Calculations on the (100) surface of MgNi2P2 in I4/mmm (11.5 Å film) with r²SCAN yield a surface energy of 1.16 J/m2.
With HSE, we obtain for MnNiCu2 (100) in I4/mmm, tetragonal (thickness t = 3.5 Å) a density of states within about 0.2 eV of the Fermi level of 0.323 states/eV per atom, a spin polarisation near the Fermi level of -28.32 % and a largest spin moment on one atom of 4.273 μB.
Calculations on EuCa2SnPb3 in C2/c, monoclinic with MACE-MPA-0 (machine-learned potential) yield a formation energy of -0.43 eV/atom.
With HSE, we obtain for ordered Sr1.5Ca0.5Zn (110) in P4/mmm, tetragonal (thickness t = 8.2 Å) a calculated band gap of 0.00 eV.
With r²SCAN+SOC, we obtain for Ga substituting for Cd in CdInSbSe in R3m (1 in 7) (remark: doubtful: it includes the strain energy of another functional's geometry) a substitution energy of 1.05 eV.
Calculations on a neutral missing iridium atom in Hf5IrGa2 in Fmmm, orthorhombic (32-atom simulation cell) with GGA-PBEsol yield a density of states within about 0.4 eV of the Fermi level of 0.940 states/eV per atom.
Calculations on chalcopyrite BeCN2 with r²SCAN yield a hole mass (harmonic mean over directions) of 0.566 m_e.
With rVV10, we obtain for a two-dimensional crystal of MoVTe4 in Cm, monoclinic (layer count 2) a cleavage energy of 0.56 J/m2.